bare Ru(0001), isopropoxodimethylaluminium adsorbed on a full inhibitor layer of aniline (bound by aniline → C6H6N* + ½ H2; 1.9 per nm²), less one molecule per cell,, 1.57 nm² cell
functional: r²SCAN+rVV10
shortest adsorbate–surface C–Ru distance (C of the adsorbate, Ru of the surface): 2.25 Å
shortest adsorbate–surface Al–Ru distance (Al of the adsorbate, Ru of the surface): 2.55 Å
Al height of the precursor above the pristine layer's top heavy atom: -0.1 Å
net Bader charge of the adsorbed molecule: 0.24 e